First-principles data

Formula & Space group & Functional & Real part of the relative permittivity at 633 nm & Absorptive part ε$_2$ of the complex permittivity for 633 nm light \\
\hline
Ta$_2$WS$_6$ & C2/m & r2SCAN+rVV10 & 13 & 11 \\
Ti$_6$C$_2$O$_2$N & C2/m & DFT-r2SCAN & -4.8 & 16 \\
YHfAu4 & P4/mmm & DFT-r2SCAN & 8.5 & 21 \\
AlB2-type niobium diboride & P6/mmm & DFT-r2SCAN & -13 & 20 \\
TiPd$_6$Tl & P4/mmm & DFT-r2SCAN & 4.0 & 40 \\
La$_4$MgGa$_3$ & P4/mmm & DFT-r2SCAN & -2.2 & 23 \\
Ni$_7$Ir & Fm$\bar{3}$m & DFT-r2SCAN & -13 & 28 \\
SmAuAs2 & Pnma & DFT-r2SCAN & 12 & 20 \\
YCu$_{11}$Zn & C2/m & DFT-r2SCAN & -11 & 11 \\
Ag$_3$SeF$_2$ & Immm & DFT-r2SCAN & 5.1 & 4.7 \\
SrRhIrP$_2$ & I$\bar{4}$m2 & DFT-r2SCAN & 2.4 & 11 \\
Y3Co4B4N3 & I4/mmm & DFT-r2SCAN & 2.9 & 14 \\